Computed values

## InGa2N3 [P3m1], Sn substituting for In (site 1 of 2), 1 in 6
PBE results
remark: doubtful: it includes the strain energy of another functional's geometry
energy of substitution: 0.6 eV

## Cs2SiCl5F [I4mm]
SevenNet-l3i5 (machine-learned potential) results
frequency of the highest optical mode at Γ in the computed cell: 682.6 cm⁻¹
mixing energy relative to Cs2SiF6 and Cs2SiCl6 in the Fm-3m structure: -1.019 meV per atom